Calculated properties

1. BiRhS [P213, no. 198]: r²SCAN+D4 minimum splitting between the top two valence bands near the VBM 0.28 eV, lowest hole effective mass in any crystal direction 0.43 m_e, mh* along the heaviest direction 0.43 m_e, separation ΔE between the top valence band and the next lower band at the hole band edge 0.62 eV, heaviest directional mass among electrons and holes 0.94 m_e
2. LiFe2O3 [Immm, no. 71]: r2SCAN maximum atomic magnetic moment μ_max 3.59 μB, saturation magnetic polarisation Js 0.00 T, ferromagnetic stabilization energy relative to the lowest competing magnetic order -91 meV per magnetic atom
3. SrTlGe [P3m1, no. 156]: r2SCAN cell volume per atom 29 Å³/atom
4. LiNbO3-type ZnSnO3 [R3c, no. 161]: r²SCAN+rVV10 cell volume per atom 11 Å³/atom
5. ZrSe3 [P21/m, no. 11]: r²SCAN+rVV10 net spin moment 0.0 Bohr magnetons per atom
6. CdTc2O7S [P3m1]: r2SCAN D_calc 3.49 g/cm^3, energy relative to competing phases 262 meV per atom, cohesion energy 4.62 eV atom⁻¹
7. LiSi2P5 [C2/m, no. 12]: r²SCAN+rVV10 formation energy per atom -0.3 eV atom⁻¹
8. InI [Cmcm, no. 63]: r²SCAN+rVV10 calculated volume deformation potential aV of the bandgap 5.21 eV, band gap pressure coefficient -273.0 meV per GPa, calculated direct-gap volume deformation potential aV 3.42 eV